DFT results

Formula  Symmetry  Theory  Result
LiMg2Cr8GaC4  Ama2  r²SCAN  rigidity modulus 86 GPa; Young's modulus of elasticity 202 GPa
YCuGe  P63/mmc  r2SCAN+rVV10  crystal density 6.59 g cm⁻³; E_hull (compound itself excluded from the hull) -56 meV atom⁻¹; cohesive energy E_c 4.96 eV per atom; electronic DOS g(E_F) 0.31 per eV per atom
Cd3MnFe4Ga4S16  P-42m  HSE06  volume 22.6 Å3/atom
Ba2PtSiO6  C2/c  r²SCAN  volume 16.1 Å3/atom
MoFe₂B₄ (150) surface  Immm  r²SCAN  surface energy σ 2.26 J/m^2
LiFe2TcO6  P1  r2SCAN+U  bulk elastic modulus 147 GPa
AlC3N5  P212121  r2SCAN+rVV10  net magnetic moment μ 0.00 μB/atom
BaMgPF  P4/nmm  r²SCAN  net magnetic moment μ 0.00 μB/atom